DFT results

WC gives an As2 Ga3 P1(110) slab in C2221, no. 20 (5.3 Å slab) (remark: doubtful: the cells may differ in a second way, such as a distortion that only some of them made, so their differences needn't come from the stated change) an electron affinity of 3.5 eV.
r²SCAN gives a K1 Na2 P1(110) slab in Fm-3m, no. 225 (5.1 Å slab) an electron affinity of 1.9 eV.
LDA gives a sheet of Na2HfI6 in R-3 (2 layers) an electron affinity of 4.4 eV.
SOGGA predicts that the (10-10) surface of K2Mg2Si2O7 in P-31m (13.2 Å film) has an electron affinity of 0.8 eV.
PBEsol gives a (001) film of SrS (about 15 Å thick, with Pb for the outermost Sr) an electron affinity of 3.4 eV.
PBEsol gives a Cl1 Er1 O3 Se1(010) slab in Pnma, no. 62 (6.9 Å slab) an electron affinity of 6.3 eV.
PBEsol+D3 predicts that a Mg1 Se2 Zn1(010) slab in Pmc21, no. 26 (7.1 Å slab) has an electron affinity of 3.6 eV.
PBEsol gives a Ga2 In2 S5 Se1(100) slab in C2, no. 5 (13.9 Å slab) (remark: doubtful: the cells may differ in a second way, such as a distortion that only some of them made, so their differences needn't come from the stated change) an electron affinity of 5.2 eV.